First-principles data

* TiCo$_2$Pt in Cmmm: DFT (r2SCAN) (remark: doubtful) density of states within about 0.4 eV of the Fermi energy 0.526 states/eV per atom, spin polarisation in the vicinity of the Fermi level -82.40 %, largest local magnetic moment (spin contribution) 1.413 μ_B
* CuAgIn$_4$ in P4/mmm: LAK (remark: doubtful: it includes the strain energy of another functional's geometry) heat of formation 0.00 eV atom⁻¹